First-principles data

Compound; System; Method; Remark; IR band strength gained per cell, quoted for a single line with the same peak height [km/mol]
clean Si(001)-2×1; gain peak (mostly the Si-H stretch of SiH bonded to three Si) in the infrared difference spectrum (after less before, reacting groups only, field normal to the surface, 20 cm-1 line width) of the step SnH4(g) → SnH3* + H* (at the two atoms of one dimer (bare Si and bare Si)), 2.4 nm² cell; r²SCAN+rVV10; "not checked against measurements; this method's intensities are noisy on Si and Ge, and weak ones by twofold or more; the product may have lower forms"; 11